According to r2SCAN, the (210) facet of Ti₄CN₃ in Pm3̄m, cubic (terminated by Ti₂N₂ over Ti₂CN) has a work function of 2.87 eV.

According to r2SCAN, the (101̄4) facet of NbZrC₂ in R3̄m, rhombohedral (terminated by NbZrC2 over NbZrC2) has a work function of 3.53 eV.

At the r2SCAN level, the (111) facet of rock-salt scandium monoselenide in Fm3̄m, cubic (terminated by half a plane of Sc over Se) shows a work function of 3.08 eV.

According to r2SCAN, the (11-20) surface of La10Si8O3 in P6/mmm (ending in half a plane of Si over 2 La) has a work function of 3.10 eV.

According to r2SCAN+rVV10, the (001) surface of In2SbAs in P-4m2 (ending in In over As) has a work function of 3.66 eV.

According to r2SCAN, the (001) surface of Cu2SnS3 in Cc (ending in 2 S over S) has a work function of 6.07 eV.

According to r2SCAN, the (101̄0) facet of Ir₃Y₅ in P6₃/mcm, hexagonal (terminated by Y over Y and Ir) has a work function of 3.26 eV.

According to r2SCAN, the (0001) facet of Ni₁₅Ca₅B₄ in P6₃/mmc, hexagonal (terminated by half a plane of Ni over Ca, 3 Ni, 2 B, Ca, 3 Ni, CaNi₂, 3 Ni, Ca, 2 B, 3 Ni, Ca, Ni, Ca, 3 Ni and 2 B) has a work function of 2.63 eV.

At the r2SCAN level, the (10-11) surface of La2MnIr3 in R-3m (ending in La over MnIr2) shows a work function of 2.01 eV.

According to r2SCAN, the (101̄0) facet of ε-tantalum nitride in P6̄2m, hexagonal (terminated by TaN over Ta) has a work function of 3.72 eV. Experimentally, TaN (phase not stated) has a work function of 4.3 eV (film, approximate, gate metal).

At the r2SCAN level, the (001) facet of Sc₇Ge₂Te₂ in Imm2, orthorhombic (terminated by 2 Sc over Sc) shows a work function of 2.83 eV.

According to r2SCAN, the (001) facet of Cr₅UP₃ in P2₁/m, monoclinic (terminated by 2 Cr over P) has a work function of 3.38 eV.

At the r2SCAN level, the (101̄1) facet of Al₃Hf₃C₅ in P6₃/mmc, hexagonal (terminated by Hf (out of HfAlC) over Al (out of AlC), C, Al (out of HfAl₂), C, C (out of AlC), Al (out of HfAlC), C, Hf, Hf, HfC (out of HfAlC), Al (out of AlC), C, C, HfAl (out of HfAl₂), C, C (out of AlC) and HfAlC) shows a work function of 3.49 eV.

At the r2SCAN level, the (111) surface of CrB in Cmcm (ending in B over Cr) shows a work function of 5.04 eV. Experiment gives CrB (Cmcm) a work function of 3.03 eV (298 K).

At the r2SCAN level, the (010) facet of Cu₅Ba₁₀O₁₇ in P1̄, triclinic (terminated by BaO over O and Cu) shows a work function of 3.23 eV.

At the r2SCAN level, the (100) facet of G-phase Ni₁₆V₆Si₇ (terminated by half a plane of Si over V) shows a work function of 4.91 eV.

At the r2SCAN level, the (001) surface of Y6PdZn5 in Immm (ending in Y2PdZn over Y2Zn2) shows a work function of 3.49 eV.

According to r2SCAN, the (0001) facet of tricobalt nitride in P6₃22, hexagonal (terminated by N over 3 Co) has a work function of 5.63 eV.

According to r2SCAN, the (001) facet of Ta₃Si in P4₂/n, tetragonal (terminated by Ta (out of TaSi) over Si (out of TaSi) and Ta) has a work function of 4.38 eV.

At the r2SCAN level, the (100) surface of Sr4Ca5 in I4/mmm (ending in half a plane of Sr2Ca over 2 Ca) shows a work function of 2.73 eV.

According to r2SCAN, the (211) facet of Al₂Ru₃La₅ in I2₁3, cubic (terminated by La over La and LaAl) has a work function of 2.80 eV.

At the r2SCAN level, the (100) facet of AlGa₃Pt₄Ca₂ in P4̄m2, tetragonal (terminated by CaPt₂GaAl over CaPt₂Ga₂) shows a work function of 3.93 eV.

At the r2SCAN level, the (101̄1) facet of Zr₆CO in R32, rhombohedral (terminated by Zr over C, Zr, Zr and Zr) shows a work function of 3.09 eV.

At the r2SCAN level, the (110) facet of Zr₄N in Cmce, orthorhombic (terminated by half a plane of N over 2 Zr) shows a work function of 3.37 eV.